Computed values

Calculations on GaAl2MoTe6 (C2) with r2SCAN+rVV10 yield a density of 5.20 g/cm^3, an E_hull (compound itself excluded from the hull) of 80 meV per atom and a cohesive energy of the solid of 3.51 eV per atom.